First-principles data

| Compound | Space group | System | Theory | Remark | Result |
|---|---|---|---|---|---|
| BaPd2Au | R-3m | - | DFT-HSE06 | - | electronic density of states near the Fermi level (within about 0.2 eV) 0.265 states/eV per atom; average electron speed at the Fermi level 10.30 10⁵ m/s |
| AlPt2Zn2Ga2 | R-3m | constrained to the MgPt2Zn2Ga2 lattice | SCAN | - | electronic density of states near the Fermi level (within about 0.2 eV) 0.309 states/eV per atom |
| WVS3Te | P3m1 | - | rVV10 | - | electronic density of states near the Fermi level (within about 0.2 eV) 0.263 states/eV per atom; spin polarization near EF -54.95 %; Voigt–Reuss–Hill shear modulus 27.80 GPa; Hill-averaged Young's modulus 70.54 GPa; C11 164.8 GPa; C12 49.05 GPa |
| NbRuO4 | Cmmm | - | DFT-HSE06 | doubtful: the cells may be in different spin or electronic states, so their differences needn't come from the stated change | electronic density of states near the Fermi level (within about 0.2 eV) 0.253 states/eV per atom |